Computed values

## O at an interstitial site in low-density amorphous InGaZnO4, ρ = 5.24 g cm⁻³, at a site where it rests at charge 0 as a peroxide ion, with O bonded to Ga at 1.87 Å, Zn at 2.11 Å, and O bonded to Ga at 1.91 Å, In at 2.54 Å
HSE06 (relaxed in HSE06) results
remark: a learned potential made the glass; not checked against measurements, and a related check on crystals missed; one site in one model; a lower form of another sort isn't counted
effective correlation energy U: -1.01 eV

## dehydrated a-SiO2 (strained, exposed Si sites, 1.4 free OH nm⁻²), C atom (in C4H8O; bonded to H, O and C, and to O of the surface) of reacted butanal (inserted into a surface Si-O bond), adsorption density 0.69 nm⁻²
PBEsol ΔSCF on r2SCAN+rVV10 geometries results
remark: its lab check passed, but had no case like this; one small patch, and a learned potential made the glass; the surface is metastable, as it has a lower form; other products may be lower
core-level C 1s binding energy (from the vacuum level of the adsorbate-free surface, calibrated to one measured line): 293.83 eV

## clean Ru(0001), reaction Ru(cymene)(chd) → C16H21Ru* + H* (by C-H scission; Ru(cymene)(chd) = (1,3-cyclohexadiene)(p-cymene)ruthenium), 1.01 nm² supercell
optB88-vdW//r2SCAN+rVV10 results
remark: r2SCAN+rVV10 missed its lab check on barriers; a higher saddle may lie on the way; crowded by its periodic images
transition-state energy (relative to the separated reactants): -1.74 eV

## the reaction CH3C(C)OH* → CH2C(C)OH* + H* on Rh(211)
RPBE//rev-vdW-DF2 results
activation barrier from the adsorbed reactant: 0.58 eV

## monoclinic HfO2, Cu interstitial, charge +2, spin 1/2, about Ci symmetry, nucleus: O with 1 Cu at 1.90 Å and 3 Hf at 2.14 to 2.20 Å, 1.9 Å from the atom with the most spin, mean of 2 alike
PBEsol on HSE06 geometries results
isotropic ¹⁷O hyperfine coupling a: -26.0 MHz
axial ¹⁷O hyperfine coupling b (A∥ = a + 2b): -18.8 MHz
quadrupole coupling eQVzz/h of ¹⁷O: -3.70 MHz
net spin on the atom (in its Voronoi cell): 0.112 electrons

## otherwise H-terminated Si(001)-(2×1), reaction Br* + H* → HBr(g) (recombinative desorption) at neighbouring atoms of two dimers in one row (Si-Br and Si-H), 2.36 nm² surface cell
rev-vdW-DF2//r2SCAN+rVV10 results
remark: r2SCAN+rVV10 missed its lab check on barriers
activation barrier: 2.71 eV
reverse barrier (from the adsorbed products): -0.06 eV
overall barrier (largest rise from any state to a later one, desorption included): 3.17 eV

## clean Mo(110), ordered monolayer of the phosphonic acid C12H27O3P (R-PO(OH)2 → RPO3* + H2, R = dodecyl)
optB88-vdW on rev-vdW-DF2 geometries results
remark: this kind of calculation missed its lab check
packing density with the lowest energy per molecule (out of 3.58, 4.09 and 4.77): 3.58 molecules/nm²

## a-Al2O3 surface covered with fluorine at 7.2 atoms/nm², inhibitor layer of aniline (bound by aniline → aniline*), 1.11 nm² supercell
ωB97M-V//r2SCAN+rVV10 results
remark: r2SCAN+rVV10 missed its lab check on layers' densities and losses; one more molecule would fit; one patch of a glass that a learned potential made; the slab has a lower form
saturation coverage (until sites run out or further molecules gain over 0.5 eV less than the first): 0.9 molecules per nm²